Simulation summary

| Crystal | Space group | Theory | Remark | Formation enthalpy [eV/atom] |
|---|---|---|---|---|
| Cr4Mg | I4/m, no. 87 | DFT-r2SCAN | doubtful: the reference from which the result counts may be unsound | 0.57 |
| Pt2NiAgCo8 | P2/m, no. 10 | optB88-vdW | doubtful: it includes the strain energy of another functional's geometry | 0.10 |
| Ga2Te2S3 | C2/m, no. 12 | rev-vdW-DF2 | - | -0.36 |
| Y3Mn4Ge4 | Immm, no. 71 | DFT-r2SCAN | - | -0.63 |
| Ti3TaCd2C2 | P3m1, no. 156 | GAM | - | -0.18 |
| Ba2SrCoSe6 | Fm-3m | DFT-r2SCAN | - | -1.20 |
| LiYbCd | P-6m2, no. 187 | MACE-MPA-0 (machine-learned potential) | - | -0.22 |
| HfSnPt2S8 | P2/m, no. 10 | DFT-HSE06 | doubtful: it includes the strain energy of another functional's geometry | -0.73 |